We ran HSE06 hybrid DFT on BiCa4SbI2 (space group P2/m) and found that its calculated lowest direct bandgap is 1.61 eV, its bandgap calculated with spin–orbit coupling (SOC) is 1.21 eV and its calculated minimum direct band gap with spin-orbit coupling is 1.21 eV.

We ran HSE06 hybrid DFT on Na3AgS2 (space group Ibam) and found that its calculated lowest direct bandgap is 3.56 eV and its bandgap calculated with spin–orbit coupling (SOC) is 3.24 eV.

When Zn2O2F4 (space group C2/m) is calculated with HSE06 hybrid DFT, the calculated lowest direct bandgap is 4.86 eV.

When KMgVO4 (space group R-3) is calculated with HSE06 hybrid DFT, the calculated lowest direct bandgap is 5.46 eV and the bandgap calculated with spin–orbit coupling (SOC) is 5.43 eV.